{"compound": "SrH2PbO2Br2", "space_group": "Cm", "system": "substitutional N impurity at the O site (N_O) (2-fold site), 1 of 16 replaced", "method": "PBEsol+D3", "net spin moment of the cell [μB]": 1, "largest spin moment on one atom [μB]": 0.631}
{"compound": "Ga3As2Sb", "space_group": "P-4m2", "system": "neutral As-site vacancy (V_As) (site 3 of 3), supercell size: 24 atoms, reference: pure elements", "method": "OFR2", "remark": "doubtful: it includes the strain energy of another functional's geometry", "defect formation energy [eV]": 3.14}
{"compound": "Nb7Au intermetallic", "space_group": "P4/mmm", "system": "neutral Au antisite on the Nb site (Au_Nb) (site 2 of 3), 32-atom host supercell, Au-rich regime", "method": "PBEsol", "defect formation energy [eV]": 0.27}
{"compound": "V11Ru intermetallic", "space_group": "Immm", "method": "PBEsol", "volume [Å³ per atom]": 12.9}
{"compound": "scandium cobalt silicide (Sc2CoSi2)", "space_group": "C2/m", "system": "neutral Sc-site vacancy (V_Sc) (6-fold site), supercell size: 30 atoms, reference: pure elements", "method": "PBEsol", "defect formation energy [eV]": 3.40}
{"compound": "LaYPS", "space_group": "R3m", "system": "(11-20) surface, 4.0 Å film", "method": "HSE06", "remark": "doubtful: it includes the strain energy of another functional's geometry", "surface energy [J/m²]": 1.12}
{"compound": "ScBaP2O8", "space_group": "P-3m1", "system": "neutral Li interstitial (Li_i), supercell size: 36 atoms, reference: pure elements", "method": "HSE06", "remark": "doubtful: it includes the strain energy of another functional's geometry", "defect formation energy [eV]": -5.32}
{"compound": "Ru2FeAl", "space_group": "R-3m", "system": "Hf substituting for Fe, 1 in 8", "method": "r2SCAN", "remark": "doubtful: it includes the strain energy of another functional's geometry", "substitution energy [eV]": -1.79}
{"compound": "lanthanum manganese ruthenium phosphide (LaMnRuP2)", "space_group": "I-4m2", "method": "MACE-MPA-0 (machine-learned potential)", "remark": "doubtful: it relaxed to a cell whose proportions differ from the given one's by over 8%", "energy of formation [eV per atom]": -0.99}
{"compound": "YPd4Al3", "space_group": "R-3m", "system": "Ga substituting for Al (7-fold site), 1 in 12", "method": "HSE06", "density of states within about 0.4 eV of the Fermi level [states/eV per atom]": 0.337}
{"compound": "Nb2TiVO8", "space_group": "Cmmm", "method": "CHGNet 0.3.0 (machine-learned potential)", "lowest optical phonon at the zone centre (negative if imaginary) [cm⁻¹]": -63.21}
{"compound": "MnSnPb", "space_group": "Ima2", "method": "TASK", "net moment [μB per atom]": 1.25}
{"compound": "Pd2AgTe4", "space_group": "Fd-3m", "system": "Bi substituting for Ag, 1 in 8", "method": "SG4", "density of states within about 0.4 eV of the Fermi level [states/eV per atom]": 0.554}
{"compound": "NbRu5Al4 intermetallic", "space_group": "P4/mmm", "system": "(101) surface plane, t_film = 8.9 Å", "method": "SG4", "work function [eV]": 4.00}
{"compound": "TiCo2NiSi5", "space_group": "P3m1", "method": "PBEsol", "lattice constant a [Å]": 3.804, "lattice constant c [Å]": 9.417}
{"compound": "GaIn5TeSe5", "space_group": "P3m1", "system": "substitutional Cd impurity at the Ga site (Cd_Ga), 1 of 4 replaced", "method": "HISS", "calculated widest gap near the Fermi level [eV]": 0.869, "calculated gap between filled and empty levels [eV]": 0.076, "net spin moment of the cell [μB]": 1, "largest spin moment on one atom [μB]": 0.118}
{"compound": "LiLa2FeO6", "space_group": "R-3", "system": "Ge substituting for Fe, 1 in 4", "method": "r2SCAN", "remark": "not the ground state", "lattice constant a [Å]": 5.472, "lattice constant c [Å]": 13.09, "mean distance from the doped site to its 6 nearest neighbours [Å]": 1.886, "change in volume per atom [%]": 0.894}
{"compound": "ordered Co3Ga2Sn1.5Ge0.5", "space_group": "C2", "method": "HSE06", "remark": "doubtful: it includes the strain energy of another functional's geometry", "energy of formation [eV per atom]": -0.02}
{"compound": "Sc2IrPt", "space_group": "Cmmm", "system": "neutral Pt vacancy, 32-atom cell", "method": "HSE06", "density of states within about 0.4 eV of the Fermi level [states/eV per atom]": 0.337}
{"compound": "L12 Ru3Nb", "space_group": "Pm-3m", "system": "substitutional Cd impurity at the Nb site (Cd_Nb), 1 of 8 replaced", "method": "HSE06", "remark": "doubtful", "substitution energy [eV]": 3.50}
{"compound": "hafnium palladium silicide (Hf2PdSi2)", "space_group": "Immm", "system": "(100) surface plane, t_film = 5.7 Å", "method": "r2SCAN+SOC", "density of states within about 0.2 eV of the Fermi level [states/eV per atom]": 0.597}
{"compound": "ThN", "system": "(001) film, about 13 Å thick, with Sc for the outermost Th", "method": "HSE06", "calculated band gap [eV]": 0.00}
{"compound": "MgCdS2", "space_group": "Cm", "method": "r2SCAN", "mean electron mass [electron masses]": 0.24}
{"compound": "TaNb5Co7 intermetallic", "space_group": "R3m", "method": "PET-OMat-S (machine-learned potential)", "bulk modulus [GPa]": 195}
{"compound": "FeIr3Ga2", "space_group": "P4/mmm", "system": "(101) surface, 11.4 Å film", "method": "r2SCAN", "density of states within about 0.2 eV of the Fermi level [states/eV per atom]": 0.398, "spin polarisation near the Fermi level [%]": -14.00, "largest spin moment on one atom [μB]": 3.355}
{"compound": "yttrium copper silicide (Y3Cu4Si2)", "space_group": "C2/m", "method": "MS1", "remark": "doubtful: it includes the strain energy of another functional's geometry", "energy of formation [eV per atom]": -0.50}
{"compound": "Ga6PAs5(100) surface", "space_group": "C2", "system": "t_film = 11.9 Å", "method": "HSE12", "ionization potential [eV]": 5.55}
{"compound": "MgSc2Au4In intermetallic", "space_group": "R-3m", "system": "(11-20) surface plane, t_film = 7.0 Å", "method": "AM05", "density of states within about 0.2 eV of the Fermi level [states/eV per atom]": 0.566}
{"compound": "ordered W0.5Mo0.5Ge0.5Si1.5", "space_group": "P4/mmm", "method": "HSE06", "density of states within about 0.4 eV of the Fermi level [states/eV per atom]": 0.075}
{"compound": "CoNiCu2", "space_group": "R-3m", "system": "(11-20) surface, 3.7 Å film", "method": "PBEsol", "work function [eV]": 4.59}
{"compound": "rubidium magnesium zinc selenide (Rb2MgZn2Se4)", "space_group": "C2/m", "system": "(010) surface plane, t_film = 8.0 Å", "method": "r2SCAN+rVV10", "ionization potential [eV]": 4.50}
{"compound": "MoKCs2Br4Cl2", "space_group": "I4/mmm", "method": "LDA", "volume [Å³ per atom]": 30.9}